cubic copper in Fm-3m, hop of a single Zn impurity into an adjacent Cu vacancy, jump distance 2.53 Å, fractional displacement (0, 0.5, 0.5) by LAK + a wind-force scattering model (remark: the same calculation in r2SCAN missed its lab check) => electromigration wind-force coefficient K, Z*_wind × ρ, with j parallel to the jump vector (negative = force in the direction of electron flow) -85 μΩ cm
tetragonal diplatinum silicide in I4/mmm, single Pt self-diffusion hop by the vacancy mechanism, jump distance 2.79 Å, fractional displacement (-0.5, 0.5, 0) by r2SCAN + a wind-force scattering model (remark: this method missed its lab check; the scattering model may not suit this case; its sign is often wrong in transition metals; the jump passes through an intermediate minimum) => electromigration wind-force coefficient K, Z*_wind × ρ, with j parallel to the jump vector (negative = force in the direction of electron flow) -120 μΩ cm
cubic wolfram in Im-3m, hop of a single In impurity into an adjacent W vacancy, jump distance 2.74 Å, fractional displacement (0.5, 0.5, 0.5) by RPBE + a wind-force scattering model (remark: the same calculation in r2SCAN missed its lab check; the calculated sign isn't robust; its sign is often wrong in transition metals) => electromigration wind-force coefficient K, Z*_wind × ρ, with j parallel to the jump vector (negative = force in the direction of electron flow) 20 μΩ cm
orthorhombic hafnium disilicide in Cmcm, single Si self-diffusion hop by the vacancy mechanism, jump distance 3.4 Å, (Δx, Δy, Δz) = (0, -0.2, -0.5) fractional, start: Si on 4c, dNN(Si-Si) = 2.58 Å, end: Si on 4c, dNN(Si-Si) = 2.39 Å by r2SCAN + a wind-force scattering model (remark: this method missed its lab check; its sign is often wrong in transition metals) => electromigration wind-force coefficient K, Z*_wind × ρ, with j parallel to the jump vector (negative = force in the direction of electron flow) -49 μΩ cm, wind-force coefficient for electromigration, K = ρZ*_wind, with j ∥ b (negative = force in the direction of electron flow) -29 μΩ cm, K (= ρ·Z_wind, j ∥ c, negative along the electron flow) -100 μΩ cm
cubic aluminium in Fm-3m, hop of a single Ga impurity into an adjacent Al vacancy, jump distance 2.83 Å, fractional displacement (0, 0.5, 0.5) by PBEsol + a wind-force scattering model (remark: the same calculation in r2SCAN missed its lab check) => electromigration wind-force coefficient K, Z*_wind × ρ, with j parallel to the jump vector (negative = force in the direction of electron flow) -145 μΩ cm
orthorhombic rhodium monosilicide in Pnma, single Si self-diffusion hop by the vacancy mechanism, jump distance 3.09 Å, fractional displacement (0, -1, 0) by r2SCAN + a wind-force scattering model (remark: this method missed its lab check; may be far off, as the crystal has few carriers; its sign is often wrong in transition metals; the jump passes through an intermediate minimum) => electromigration wind-force coefficient K, Z*_wind × ρ, with j parallel to the jump vector (negative = force in the direction of electron flow) 61 μΩ cm
tetragonal titanium trialuminide in I4/mmm, single Al self-diffusion hop by the vacancy mechanism, migration path within the Al 4d sublattice of the D022 lattice, length 2.71 Å, fractional vector [-0.5, -0.5, 0] by r2SCAN + a wind-force scattering model (remark: this method missed its lab check; the scattering model may not suit this case; its sign is often wrong in transition metals) => electromigration wind-force coefficient K, Z*_wind × ρ, with j parallel to the jump vector (negative = force in the direction of electron flow) -122 μΩ cm
hexagonal pentatitanium trisilicide in P63/mcm, single Ti self-diffusion hop by the vacancy mechanism, migration path starting at Ti on 4d and ending at Ti on 6g, path vector -0.08a + 0.33b + 0.25c, length 3.12 Å by LAK + a wind-force scattering model (remark: the same calculation in r2SCAN missed its lab check; may be far off, as the crystal has few carriers; its sign is often wrong in transition metals) => electromigration wind-force coefficient K, Z*_wind × ρ, with j parallel to the jump vector (negative = force in the direction of electron flow) 104 μΩ cm
orthorhombic iridium monosilicide in Pnma, single Si self-diffusion hop by the vacancy mechanism, jump distance 3.27 Å, fractional displacement (0, -1, 0) by r2SCAN + a wind-force scattering model (remark: this method missed its lab check; the crystal distorts easily, so it may depend on the cell; may depend on the cell's size; its sign is often wrong in transition metals; the jump passes through an intermediate minimum) => electromigration wind-force coefficient K, Z*_wind × ρ, with j parallel to the jump vector (negative = force in the direction of electron flow) 483 μΩ cm
orthorhombic titanium disilicide in Fddd, single Si self-diffusion hop by the vacancy mechanism, jump vector 0.25a + 0.07b + 0.25c, length 2.52 Å, where a is the shortest and c the longest cell edge by r2SCAN + a wind-force scattering model (remark: this method missed its lab check; its sign is often wrong in transition metals) => electromigration wind-force coefficient K, Z*_wind × ρ, with j parallel to the jump vector (negative = force in the direction of electron flow) -40 μΩ cm, product of wind effective charge and resistivity, K = ρZ*_wind, current along the a axis (negative if the atom is pushed with the electrons) -353 μΩ cm, K (= ρ·Z_wind, j ∥ c, negative along the electron flow) 76 μΩ cm
tetragonal dizirconium silicide in I4/mcm, single Si self-diffusion hop by the vacancy mechanism, jump distance 2.65 Å, fractional displacement (0, 0, -0.5) by LAK + a wind-force scattering model (remark: the same calculation in r2SCAN missed its lab check; the scattering model may not suit this case; its sign is often wrong in transition metals) => electromigration wind-force coefficient K, Z*_wind × ρ, with j parallel to the jump vector (negative = force in the direction of electron flow) 352 μΩ cm
hexagonal elemental ruthenium in P63/mmc, hop of a single Sb impurity into an adjacent Ru vacancy, jump distance 2.7 Å, fractional displacement (1, 1, 0) by r2SCAN + a wind-force scattering model (remark: this method missed its lab check; its sign is often wrong in transition metals) => electromigration wind-force coefficient K, Z*_wind × ρ, with j parallel to the jump vector (negative = force in the direction of electron flow) 107 μΩ cm
orthorhombic calcium monosilicide in Cmcm, single Ca self-diffusion hop by the vacancy mechanism, jump distance 3.55 Å, fractional displacement (0, 0.28, -0.5) by PBEsol + a wind-force scattering model (remark: the same calculation in r2SCAN missed its lab check; the calculated sign isn't robust) => electromigration wind-force coefficient K, Z*_wind × ρ, with j parallel to the jump vector (negative = force in the direction of electron flow) 16 μΩ cm
orthorhombic hafnium monosilicide in Pnma, single Si self-diffusion hop by the vacancy mechanism, jump distance 2.45 Å, fractional displacement (-0.09, 0.5, 0.28) by r2SCAN + a wind-force scattering model (remark: this method missed its lab check; its sign is often wrong in transition metals) => electromigration wind-force coefficient K, Z*_wind × ρ, with j parallel to the jump vector (negative = force in the direction of electron flow) -101 μΩ cm, wind-force coefficient for electromigration, K = ρZ*_wind, with j ∥ b (negative = force in the direction of electron flow) 71 μΩ cm, K (= ρ·Z_wind, j ∥ c, negative along the electron flow) -370 μΩ cm
hexagonal niobium disilicide in P6222, single Si self-diffusion hop by the vacancy mechanism, jump distance 2.64 Å, fractional displacement (0.32, 0.63, 0) by r2SCAN + a wind-force scattering model (remark: this method missed its lab check; the calculated sign isn't robust; its sign is often wrong in transition metals) => electromigration wind-force coefficient K, Z*_wind × ρ, with j parallel to the jump vector (negative = force in the direction of electron flow) 17 μΩ cm
cubic gold in Fm-3m, hop of a single Ta impurity into an adjacent Au vacancy, jump distance 2.92 Å, fractional displacement (0, 0.5, 0.5) by LAK + a wind-force scattering model (remark: the same calculation in r2SCAN missed its lab check; may depend on the cell's size) => electromigration wind-force coefficient K, Z*_wind × ρ, with j parallel to the jump vector (negative = force in the direction of electron flow) -842 μΩ cm